First-principles data

monazite-type CaSeO4 in P2_1/c, no. 14 by the RPA on two polymorphs -> RPA correction to the energy relative to the starting structure 0.0 meV/atom, RPA relative energy (starting structure as zero) 0.0 meV/atom, reduction in the energy above the starting structure due to the RPA correction 0.0 meV/atom
SiP2O7 in P63/m by the RPA on two polymorphs -> RPA correction to the energy relative to the starting structure 0.0 meV/atom, RPA relative energy (starting structure as zero) 0.0 meV/atom
baryte (BaSO4) by the RPA on two polymorphs -> RPA correction to the energy relative to the starting structure 0.0 meV/atom, RPA relative energy (starting structure as zero) 0.0 meV/atom
beta-Ge3N4 by the RPA on two polymorphs -> RPA correction to the energy relative to the starting structure 0.0 meV/atom, RPA relative energy (starting structure as zero) 0.0 meV/atom, reduction in the energy above the starting structure due to the RPA correction 0.0 meV/atom
barite-type CsClO4 by the RPA on two polymorphs -> RPA correction to the energy relative to the starting structure 0.0 meV/atom, RPA relative energy (starting structure as zero) 0.0 meV/atom, reduction in the energy above the starting structure due to the RPA correction 0.0 meV/atom
sillimanite (Al2SiO5) by the RPA on two polymorphs -> RPA correction to the energy relative to the starting structure 0.0 meV/atom, RPA relative energy (starting structure as zero) 0.0 meV/atom, reduction in the energy above the starting structure due to the RPA correction 0.0 meV/atom
AgAlO2 in P6_3/mmc, no. 194 by the RPA on two polymorphs -> RPA correction to the energy relative to the starting structure 0.0 meV/atom, RPA relative energy (starting structure as zero) 0.0 meV/atom
α-AlPO4 by the RPA on two polymorphs -> RPA correction to the energy relative to the starting structure 0.0 meV/atom, RPA relative energy (starting structure as zero) 0.0 meV/atom
BiNbO4 in Pnna, no. 52 by the RPA on two polymorphs -> RPA correction to the energy relative to the starting structure 0.0 meV/atom, RPA relative energy (starting structure as zero) 0.0 meV/atom
antifluorite K2O in Fm-3m, no. 225 by the RPA on two polymorphs -> RPA correction to the energy relative to the starting structure 0.0 meV/atom, RPA relative energy (starting structure as zero) 0.0 meV/atom
β-Si3N4 in P6_3/m, no. 176 by the RPA on two polymorphs -> RPA correction to the energy relative to the starting structure 0.0 meV/atom, RPA relative energy (starting structure as zero) 0.0 meV/atom
monoclinic InVO4 in C2/m by the RPA on two polymorphs -> RPA correction to the energy relative to the starting structure 0.0 meV/atom, RPA relative energy (starting structure as zero) 0.0 meV/atom, reduction in the energy above the starting structure due to the RPA correction 0.0 meV/atom